{"compound": "amorphous Al2O3 bearing 7.2 OH groups per square nanometer", "system": "surface O atom (bonded to H and Al, and to B of the adsorbate; 0.1 Å below the adsorbate-free surface's top heavy atom) beside intact adsorbed BCl3, coverage 0.90 per nm²", "method": "r2SCAN on r2SCAN+rVV10 geometries", "remark": "one small patch, and a learned potential made the glass; the surface is metastable, as it has a lower form; a bond of the surface opens", "Bader charge of O (ground state) [e]": -1.59, "Bader charge of O (with the core hole, counting its charge) [e]": -0.98}
{"compound": "OH-terminated α-cristobalite SiO2(101) bearing 4.9 single Si–OH groups per square nanometer", "system": "O atom (in C2H7HfO2S; bonded to C and Hf; one of 2 alike) of the adsorbed product of the step O-Hf(OMe)3* + H2S → O-Hf(OMe)2(SH)* + MeOH (earlier: Hf(OMe)4 monomer binds at O-H and loses OMe as MeOH), coverage 0.61 per nm²", "method": "r2SCAN on r2SCAN+rVV10 geometries", "remark": "the product may have lower forms", "Bader charge of O (ground state) [e]": -1.21, "Bader charge of O (with the core hole, counting its charge) [e]": -0.70, "adsorbate's gain of Bader electrons with the core hole (which overstates the charge transfer)": 0.14, "range of the initial-state O 1s shifts over the like atoms (highest less lowest) [eV]": 0.05}
{"compound": "hydroxylated monoclinic HfO2(-111) surface (2.3 terminal OH/nm², 2.3 bridging OH/nm²)", "system": "surface O atom (bonded to 3 Hf, and to Hf of the adsorbate; 1.3 Å below the adsorbate-free surface's top heavy atom) beside the adsorbed product of the step O-Hf(NMe2)3* + H2O → O-Hf(NMe2)2(OH)* + HNMe2 (earlier: Hf(NMe2)4 binds at O-H and loses NMe2 as HNMe2), coverage 0.76 per nm²", "method": "r2SCAN on r2SCAN+rVV10 geometries", "remark": "the product may have lower forms", "Bader charge of O (ground state) [e]": -1.37, "Bader charge of O (with the core hole, counting its charge) [e]": -0.83}
{"compound": "Si(100)-(2×1), with one OH and one H on each dimer, and every OH on the same side of the row", "system": "surface O atom (bonded to H and Si, and to Al of the adsorbate; donating an H bond to O; level with the adsorbate-free surface's top heavy atom) beside intact adsorbed AlMe3, coverage 0.85 per nm²", "method": "r2SCAN on r2SCAN+rVV10 geometries", "remark": "at best metastable, as a reacted form is lower", "Bader charge of O (ground state) [e]": -1.55, "Bader charge of O (with the core hole, counting its charge) [e]": -0.97}
{"compound": "baddeleyite (ZrO2)", "system": "O self-interstitial, charge 0, on the O site with 3 Zr at 2.05 to 2.16 Å, atom: O with 1 O at 1.48 Å and 3 Zr at 2.17 to 2.30 Å, bonded to the defect's own O", "method": "r²SCAN", "Bader charge of O (ground state) [e]": -0.71, "change in the Bader charge of O (from the perfect crystal) [e]": 0.59}
{"compound": "ordered Hf0.5Zr0.5O2", "space_group": "Pc, #7", "system": "N interstitial defect, polar orthorhombic phase, Hf and Zr in alternate (001) planes, charge +3", "method": "r²SCAN", "Bader charge of O (mean over 3 atoms 1.4 Å from the defect's centre) [e]": -0.86, "Bader charge of Hf (one atom 2.3 Å from the defect's centre) [e]": 2.64, "Bader charge of Hf (one atom 2.4 Å from the defect's centre) [e]": 2.60, "Bader charge of O (mean over 2 atoms 2.5 Å from the defect's centre) [e]": -1.33, "Bader charge of O (one atom 2.9 Å from the defect's centre) [e]": -1.31, "Bader charge of Zr (one atom 2.9 Å from the defect's centre) [e]": 2.68}
{"compound": "InGaZnO4", "space_group": "P2/m, #10", "system": "O vacancy, Ga and Zn ordered in rows, charge +2, on the O site with 1 Ga at 1.94 Å and 3 In at 2.21 to 2.23 Å, atom: O with 2 Ga at 1.89 to 1.90 Å and 2 Zn at 2.06 Å, 4.1 Å from the defect", "method": "r²SCAN", "Bader charge of O (ground state) [e]": -1.30, "change in the Bader charge of O (from the perfect crystal) [e]": 0.00}